Simulation summary

GGA-PBE run on W4Al4Bi3Sb in Imm2 finished: mean bond length at the Sb site for 10-fold coordination = 2.910 angstrom